DFT results

compound, space group, case, method, remark, result
reaction Ru(chd)(CO)3* → Ru(cyclo[CH2CHCHCHCHCH])(CO)3* + H* on Ru(0001) precovered with 10.1 O per nm², -, "1.59 nm² cell, chd: 1,3-cyclohexadiene", optB88-vdW//rev-vdW-DF2, the same calculation in rev-vdW-DF2 missed its lab check on clean surfaces' barriers; the clean surface's cell may differ in width; it binds differently on the clean surface, "ΔEa,app (covered − clean), with gas-phase reference states 2.40 eV"
ZnInGaO₄ (indium gallium zinc oxide), #160, germanium atom occupying an indium lattice site (Ge_In), DD-RSH-CAM, -, Ge–O nearest-neighbour bond length for charge +1 1.94 Å; displacement of Ge from the lattice site in charge state +1 0.01 Å